[r²SCAN, against HSE06's band edges] rhombohedral InAlO₃ (R3c, no. 161), Hᵢ: formation energy of H_i⁺ at the VBM relative to H₂ gas = -1.47 eV
[r²SCAN, against HSE06's band edges] K2Ba10Sb(BO3)6I (I4/mcm), interstitial H: formation energy of H_i⁺ at the VBM relative to H₂ gas = 0.95 eV